Simulation summary

Within HSE06 + spin-orbit coupling, holes in 6H-SiC in P63mc is found to have a highest power factor over relaxation time (600 K) of 32 ×10¹⁰ W/(m K² s) and a highest power factor over relaxation time (900 K) of 56 ×10¹⁰ W/(m K² s). Within HSE06 + spin-orbit coupling, p-type transport in vacancy-ordered double perovskite Cs2PtI6 is found to have a highest power factor over relaxation time (with a coefficient of at least 100 microvolt per K, 300 K) of 17 ×10¹⁰ W/(m K² s).